[HSE06 hybrid DFT] alpha-quartz SiO2, Al dopant on a Si site next to a Ge dopant on a Si site, charge 0, spin 1/2, about C1 symmetry, nucleus: O with 1 Si at 1.62 Å and 1 Ge at 1.71 Å, 2.82 Å from the atom with the most spin (remark: HSE06, which gave the structure, may spread the hole too far): ¹⁷O A-tensor eigenvalue of smallest magnitude = 7.13 MHz, ¹⁷O principal hyperfine coupling constant (middle by magnitude) = 7.35 MHz, ¹⁷O A-tensor eigenvalue of largest magnitude = -11.5 MHz, core spin-polarisation contribution to A_iso(¹⁷O) = 5.01 MHz
[HSE06 hybrid DFT] monoclinic HfO2 in No. 14, interstitial O next to interstitial O, charge +1, spin 1/2, about C1 symmetry, nucleus: O with 1 O at 1.37 Å and 3 Hf at 2.18 to 2.35 Å, 1.37 Å from the atom with the most spin: ¹⁷O A-tensor eigenvalue of smallest magnitude = 7.28 MHz, ¹⁷O principal hyperfine coupling constant (middle by magnitude) = 13.2 MHz, ¹⁷O A-tensor eigenvalue of largest magnitude = -72.2 MHz, core spin-polarisation contribution to A_iso(¹⁷O) = 19.5 MHz
[HSE06 hybrid DFT] alpha-Al2O3 in R-3c, interstitial O next to interstitial O, charge +1, spin 1/2, about C1 symmetry, nucleus: O with 1 O at 1.39 Å and 2 Al at 1.79 to 1.84 Å, part of the defect, 3.36 Å from the atom with the most spin: ¹⁷O A-tensor eigenvalue of smallest magnitude = 1.05 MHz, ¹⁷O principal hyperfine coupling constant (middle by magnitude) = 3.42 MHz, ¹⁷O A-tensor eigenvalue of largest magnitude = -5.95 MHz, core spin-polarisation contribution to A_iso(¹⁷O) = 0.91 MHz